Relaxed structures from a DFT study of the gas-phase protolysis Ta(CH3O)2(CH3)Cl2 + CH3OH → Ta(CH3O)3Cl2 + CH4

They can include metastable forms and fragments. Learned potentials proposed many of the starting structures.

A free molecule (3 C, 2 Cl, 9 H, 2 O and 1 Ta atoms, singlet), relaxed in ωB97X-D3(BJ):
17
pbc="F F F"
Ta 0.248 -0.426 -0.162
C -1.82 -0.27 -0.648
H -1.977 -0.258 -1.737
H -2.166 0.696 -0.236
H -2.405 -1.076 -0.183
C -0.127 -1.162 2.924
H 0.336 -0.234 3.301
H 0.439 -2.03 3.298
H -1.164 -1.226 3.292
O -0.12 -1.16 1.524
C 1.319 1.672 -2.318
H 0.561 2.151 -2.959
H 1.68 2.401 -1.573
H 2.164 1.346 -2.947
O 0.76 0.566 -1.667
Cl 1.161 -2.39 -0.971
Cl 1.111 1.399 1.064

The reactants' complex (4 C, 2 Cl, 13 H, 3 O and 1 Ta atoms, singlet), relaxed in ωB97X-D3(BJ):
23
pbc="F F F"
Ta 0.091 -0.515 0
C 1.791 0.89 0.123
H 1.532 1.812 0.671
H 2.57 0.383 0.719
H 2.247 1.151 -0.846
C -1.465 0.778 2.389
H -1.337 1.856 2.196
H -2.473 0.471 2.063
H -1.354 0.587 3.468
O -0.506 0.043 1.677
C 1.67 -3.215 0.112
H 1.094 -4.109 0.395
H 1.829 -3.206 -0.978
H 2.642 -3.231 0.63
O 0.958 -2.063 0.499
Cl 0.668 -0.884 -2.304
Cl -2.166 -1.141 -0.536
C -1.626 1.694 -1.915
H -1.662 2.765 -2.163
H -1.318 1.098 -2.786
H -2.605 1.353 -1.565
O -0.696 1.498 -0.829
H 0.117 1.983 -1.017
